DFT results

Ti2Pd2Au3 in C2/m / r2SCAN / theoretical band gap: 0.00 eV
Tl3Cu2MnBr9 in P-3m1 / HSE06 / theoretical band gap: 0.00 eV
EuAlTaO5 in C2/c / HSE06 / theoretical band gap: 1.73 eV
Tl3LaSm2S6 in C2/m / HSE06 (remark: 4f levels left out) / theoretical band gap: 2.32 eV
Ca2LaTaN4 in Pmn21 / HSE06 / theoretical band gap: 3.20 eV
CaH4As2O8 in P-1 / HSE06 / theoretical band gap: 6.09 eV
Na2PbSnF6 in R3 / HSE06 / theoretical band gap: 4.90 eV
MnCrF5 in C2/c / GW (G0W0@r2SCAN) / theoretical band gap: 4.48 eV
Sc10Ga3Ge3 in P-62m / r2SCAN / theoretical band gap: 0.00 eV
CsTlCu2I4 in I222 / HSE06 / theoretical band gap: 3.78 eV
Ca2MnSbO6 in P-1 / HSE06 / theoretical band gap: 2.38 eV
Rb3Na2ReO6 in C2/m / HSE06 / theoretical band gap: 3.64 eV
Ca3SnH2 in Cmcm / GW (G0W0@r2SCAN) / theoretical band gap: 0.87 eV
Pt4Cu3B3 in I-43d / r2SCAN / theoretical band gap: 0.00 eV
Na3SrEu2BiSb2 in Amm2 / r2SCAN+rVV10 / theoretical band gap: 0.19 eV
K2CeBr4F2 in C2/m / r2SCAN+rVV10 / theoretical band gap: 1.11 eV
Eu2H3Cl in P-3m1 / HSE06 / theoretical band gap: 1.26 eV
ordered Ba0.5Sr0.5 in Fd-3m / r2SCAN / theoretical band gap: 0.00 eV
K3Ag3HgCl8 in R-3m / r2SCAN+rVV10 / theoretical band gap: 2.19 eV
Cs2SrH2Cl2 in I4/mmm / r2SCAN+rVV10 / theoretical band gap: 4.06 eV
La2RhCuAs2O2 in P-4m2 / HSE06 / theoretical band gap: 0.00 eV
YHfRhIr in F-43m / r2SCAN / theoretical band gap: 0.00 eV
Y2Cu3AgGe4 in P-4m2 / r2SCAN / theoretical band gap: 0.00 eV
CoPaON in P4/mmm / r2SCAN / theoretical band gap: 0.00 eV